ωB97M-V/SMD//B3LYP-D4 run on the aqueous cleavage of the Si-H bond of Si(SiH3)2F-H (a cluster model of silicon) by water, 3 further explicit waters, in pure water, associative path (remark: this method missed its lab check) finished: gas-phase electronic part of the Gibbs energy barrier at 25 °C = 61.8 kJ/mol, continuum solvation part of the Gibbs energy barrier at 25 °C = -22.2 kJ/mol, zero-point part of the Gibbs energy barrier at 25 °C = -6.6 kJ/mol, thermal enthalpy part of the Gibbs energy barrier at 25 °C = -0.7 kJ/mol, entropic (-TΔS) part of the Gibbs energy barrier at 25 °C = 43.4 kJ/mol
ωB97M-V/SMD//B3LYP-D4 run on aqueous cleavage of the Si-O bond of SiF3-OSO2OH (a cluster model of SiO2 in sulfuric acid) by HF with H3O⁺, 3 more waters included explicitly, 1 mol dm⁻³ etchant with its components already associated, proceeds associatively (remark: this method missed its lab check) finished: gas-phase electronic part of the Gibbs energy barrier at 25 °C = 86.0 kJ/mol, continuum solvation part of the Gibbs energy barrier at 25 °C = -68.8 kJ/mol, zero-point part of the Gibbs energy barrier at 25 °C = -4.9 kJ/mol, thermal enthalpy part of the Gibbs energy barrier at 25 °C = -3.0 kJ/mol, entropic (-TΔS) part of the Gibbs energy barrier at 25 °C = 7.1 kJ/mol
ωB97M-V/SMD//B3LYP-D4 run on the aqueous cleavage of the Si-O bond of Si(OH)2-O in the ring Si(OH)2O(SiH2O) (a cluster model of strained SiO2) by F⁻, 3 further explicit waters, etchant at 1 mol/L, associative path (remark: this method missed its lab check) finished: gas-phase electronic part of the Gibbs energy barrier at 25 °C = -124.0 kJ/mol, continuum solvation part of the Gibbs energy barrier at 25 °C = 74.5 kJ/mol, zero-point part of the Gibbs energy barrier at 25 °C = 13.7 kJ/mol, thermal enthalpy part of the Gibbs energy barrier at 25 °C = -4.8 kJ/mol, entropic (-TΔS) part of the Gibbs energy barrier at 25 °C = 63.9 kJ/mol
ωB97M-V/SMD//B3LYP-D4 run on neutral Sc–O bond hydrolysis in Sc(OH)2(H2O)–OSc(OH)2(H2O) (Sc2O3 cluster model) in water, extra explicit H2O: 3, medium: pure water, reaction: hydrolysis (remark: this method missed its lab check; the metal has fewer neighbors than in many solids, so may react far more easily than its film; the metal may hold too few waters; ωB97M-V's barriers on metals are below measured ones; forms with a further bridge, which can be much lower, were left out) finished: gas-phase electronic part of the Gibbs energy barrier at 25 °C = 36.5 kJ/mol, continuum solvation part of the Gibbs energy barrier at 25 °C = 10.4 kJ/mol, zero-point part of the Gibbs energy barrier at 25 °C = -2.8 kJ/mol, thermal enthalpy part of the Gibbs energy barrier at 25 °C = -2.7 kJ/mol, entropic (-TΔS) part of the Gibbs energy barrier at 25 °C = 4.4 kJ/mol
ωB97M-V/SMD//B3LYP-D4 run on aqueous cleavage of the Si-C bond of SiF-CH2 at a corner of the cage Si4(CH2)6, whose other corners bear H (a cluster model of SiC) by water, microsolvated by 3 additional waters, in pure water, associative channel (remark: this method missed its lab check) finished: gas-phase electronic part of the Gibbs energy barrier at 25 °C = 230.6 kJ/mol, continuum solvation part of the Gibbs energy barrier at 25 °C = -73.6 kJ/mol, zero-point part of the Gibbs energy barrier at 25 °C = -6.7 kJ/mol, thermal enthalpy part of the Gibbs energy barrier at 25 °C = 2.9 kJ/mol, entropic (-TΔS) part of the Gibbs energy barrier at 25 °C = 37.0 kJ/mol
ωB97M-V/SMD//B3LYP-D4 run on Ga-O bond-breaking step in the aqueous H3PO4 etching of In, Ga, Zn or Sn oxide (e.g. IGZO or ITO, modeled by the Ga(OH)2(H2O)-OSn(OH)3 cluster), with 3 extra explicit water molecules and 1 M etchant, route where the new group first attaches to the metal (remark: this method missed its lab check; rough, as its top isn't a saddle; the metal has fewer neighbors than in many solids, so may react far more easily than its film; the metal may hold too few waters; ωB97M-V's barriers on metals are below measured ones; forms with a further bridge, which can be much lower, were left out) finished: gas-phase electronic part of the Gibbs energy barrier at 25 °C = 31.6 kJ/mol, continuum solvation part of the Gibbs energy barrier at 25 °C = 26.2 kJ/mol, zero-point part of the Gibbs energy barrier at 25 °C = -11.8 kJ/mol, thermal enthalpy part of the Gibbs energy barrier at 25 °C = 1.0 kJ/mol, entropic (-TΔS) part of the Gibbs energy barrier at 25 °C = -4.4 kJ/mol
ωB97M-V/SMD//B3LYP-D4 run on aqueous cleavage of the Si-Si bond of SiH3-SiH3 (a cluster model of silicon) by OH⁻ with N(CH3)4⁺, 3 more waters included explicitly, 1 mol dm⁻³ etchant with its components already associated, proceeds associatively (remark: this method missed its lab check) finished: gas-phase electronic part of the Gibbs energy barrier at 25 °C = -63.4 kJ/mol, continuum solvation part of the Gibbs energy barrier at 25 °C = 40.1 kJ/mol, zero-point part of the Gibbs energy barrier at 25 °C = 12.3 kJ/mol, thermal enthalpy part of the Gibbs energy barrier at 25 °C = -2.8 kJ/mol, entropic (-TΔS) part of the Gibbs energy barrier at 25 °C = 55.3 kJ/mol
ωB97M-V/SMD//B3LYP-D4 run on HF-induced Si–O bond scission in Si(CH3)3–OSiH3 (low-k OSG cluster model) in water, associative attack at 1 molar etchant, with 3 more water molecules included explicitly (remark: this method missed its lab check) finished: gas-phase electronic part of the Gibbs energy barrier at 25 °C = 82.8 kJ/mol, continuum solvation part of the Gibbs energy barrier at 25 °C = -39.5 kJ/mol, zero-point part of the Gibbs energy barrier at 25 °C = 9.9 kJ/mol, thermal enthalpy part of the Gibbs energy barrier at 25 °C = -1.0 kJ/mol, entropic (-TΔS) part of the Gibbs energy barrier at 25 °C = 54.1 kJ/mol